AlBa2S6Ta (R-3m, No. 166); DFT-r2SCAN; electron density of states mass 0.45 m_e; effective density of conduction states at 300 K 7.6e+18 per cm³; distance to the next conduction band 0.41 eV; hole mass 0.68 m_e; hole density of states mass 0.69 m_e; effective density of valence states at 300 K 1.4e+19 per cm³
ordered ZnTe0.5Se0.5 (P-4m2, No. 115); r²SCAN+rVV10; hole mass (in the ab plane) 0.43 m_e; hole mass (along c) 0.62 m_e